Computed values

According to r2SCAN+rVV10, the anatase phase of TiO2 (epitaxial (101) film at -3% misfit strain, C2/m symmetry, axes referred to the undistorted anatase cell) (remark: this method missed its lab check; r2SCAN+rVV10 missed a lab check of how strain shifts anatase's soft mode) has a frequency of the a-polarised soft phonon of 209 cm⁻¹, a soft TO mode frequency for E ∥ b of 295 cm⁻¹, a frequency of the c-polarised soft phonon of 363 cm⁻¹, a relative contribution of the soft mode to the lattice dielectric constant along a of 0.85, a relative contribution of the soft mode to the lattice dielectric constant along b of 0.58 and a soft-mode fraction of the ionic dielectric constant along c of 0.90.